We ran DFT (PBEsol) on Nb9FeRu2 [C2/m] and found that its aggregate compressional wave velocity VP is 5.891 km s⁻¹, its transverse sound velocity vt of the polycrystalline aggregate is 2.961 km s⁻¹ and its Debye characteristic temperature from elastic data is 391.6 K.

When Sr4PoS3 [Pm-3m] is calculated with DFT (PBEsol), the aggregate compressional wave velocity VP is 4.271 km s⁻¹, the transverse sound velocity vt of the polycrystalline aggregate is 2.513 km s⁻¹ and the Debye characteristic temperature from elastic data is 267.2 K.